Computed values

We ran LAK on r2SCAN geometries on an O atom (bonded to 1 Ga and 2 Zn; 2.90 Å from the defect) at an O vacancy holding two H (charge +2; as one H on metal and a hydroxyl; the missing O was bonded to 2 Ga and 1 Zn; nearest metals Ga at 1.7 Å, Ga at 1.9 Å, In at 4.0 Å, Ga at 4.0 Å and Zn at 4.2 Å) in amorphous InGaZnO4 with a low mass density of 5.24 g cm⁻³ (remark: such values missed their lab check; a learned potential made the glass) and found that its quadrupole coupling C_Q of ¹⁷O is -4.67 MHz.